DFT results

Calculations on BaAuIn3 (I4mm) (+1% biaxial strain in the (110) plane) with optPBE-vdW yield a volume of 29.4 Å³/atom. With PET-MAD-S 1.6+D3(BJ) (machine-learned potential), we obtain for cubic NaLiS (F-43m, no. 216) a volume of 19.0 Å³/atom. With DFT-PBEsol, we obtain for tetragonal Hf<sub>2</sub>GeC (P4/mmm, no. 123) a volume of 15.8 Å³/atom. With DFT-PBEsol, we obtain for cubic MgZrAuZn (F-43m, no. 216) a volume of 17.7 Å³/atom.